β-(AlxGa1−x)2O3 (x = 0.625)/β-(InxGa1−x)2O3 (x = 0.125) heterojunction, strained to β-Ga2O3 (010) by a dielectric-dependent hybrid + SOC (remark: this method failed a lab check: barrier for holes) → hole barrier from the first layer into the second -0.0318 eV
GaAs1−xSbx (x = 0.375)/GaSb heterojunction, strained to GaAs0.375Sb0.625 (001) by HSE06 + SOC → electron barrier from the first layer into the second 0.556 eV, hole barrier from the first layer into the second -0.386 eV, calculated first layer's gap 0.525 eV, calculated second layer's gap 0.696 eV
As2O3 bilayer by r2SCAN+rVV10 (remark: this method failed a lab check: normal stiffness) → normal stiffness 62.5 GPa/nm
P6/mmm TaB2(10-12) on I-43m Ca4Al6O13(100) by r2SCAN+rVV10 → shortest distance across 1.97 Å, interface dipole 1.04 eV
YOI on Cu2WS4 by r2SCAN+rVV10 with HSE06 band edges (remark: this method failed a lab check: barrier for holes) → hole barrier from the lower sheet into the upper 0.497 eV
Nb3Zr/ZrO2 interface by r²SCAN (remark: a learned potential made the glass) → work function of the parted electrode 3.65 eV, unrelaxed work of separation 3.56 J/m²
trigonal MgI2(0001) with an orthorhombic AlInN2(010) [wurtzite (10-10)] overlayer by r2SCAN+rVV10 → work of separation 0.330 J/m², shortest distance across 3.35 Å, interface dipole 0.656 eV
cubic ThSe(100) with a cubic PrCd(100) overlayer by r2SCAN+rVV10 → work of separation 1.43 J/m², shortest distance across 2.87 Å, contact potential 0.350 eV
orthorhombic GeS(100) covered by cubic TaRuSb(110) by r2SCAN+rVV10 with HSE06 band edges → valence offset (film less substrate) 0.554 eV, conduction offset (film less substrate) 0.112 eV
NiSi contact to InGaAs2(110) by r2SCAN with HSE06 band edges (remark: this method failed a lab check: a barrier's change between two contacts on one III–V crystal; this method failed a lab check: a barrier's change between two nitrides or other such compounds on Si or Ge) → electron barrier -0.156 eV, hole barrier 0.674 eV
cubic Ta(110)/orthorhombic BaSiO3(001) by r2SCAN+rVV10 with HSE06 band edges (remark: this method failed a lab check: a barrier's change between two metals on one substrate) → electron barrier 1.31 eV, hole barrier 5.15 eV
cubic InSb(110) with a cubic Yb(110) overlayer by r2SCAN+rVV10 (remark: this method failed a lab check: work of separation) → work of separation 2.53 J/m²
hexagonal MgTe(11-20) with a cubic La2Zr2O7(110) overlayer by r2SCAN+rVV10 → work of separation 0.626 J/m², shortest distance across 1.91 Å, interface dipole -1.42 eV
hexagonal MoTe2(0001) with a rhombohedral RbErS2(10-11) overlayer, coincidence cell 2 by r2SCAN+rVV10 → work of separation 0.214 J/m², shortest distance across 3.45 Å, interface dipole -0.872 eV
tetragonal TiGa3(001) with a cubic Na(100) overlayer by r2SCAN+rVV10 → work of separation 0.986 J/m², shortest distance across 2.86 Å, contact potential -1.95 eV
monoclinic Ni3Sn4(100) with a tetragonal In(110) overlayer, coincidence cell 4 by r2SCAN+rVV10 → shortest distance across 2.51 Å